First-principles data

| Formula | System | Functional | Remark | Zinc 2p core-level binding energy minus its mean value in the film without defects [eV] |
|---|---|---|---|---|
| low-density a-InGaZnO$_4$ (ρ = 4.75 g/cm³) | Zn atom (neighbours O at 1.90, 1.91, 1.97 and 1.98 Å; nearest metal Zn at 2.91 Å), sample 4, generated by quenching, no defect introduced | r2SCAN ΔSCF | not checked against measurements; a learned potential made the glass | -0.62 |